Calculated properties

compound  case  method  remark  solution energy (taking up bixbyite Dy2O3 and giving off monoclinic HfO2) [eV per Dy]
a free-standing (-111) film of 6 cation layers cut from monoclinic (P21/c) Hf0.5Zr0.5O2  Hf and Zr in alternate planes, bare, doped with 2 Dy for Hf and 1 O vacancy per 44 Å² cell, dopants in the middle layers  one-shot HSE06 on r2SCAN+rVV10 orbitals and geometries  not checked against measurements  0.667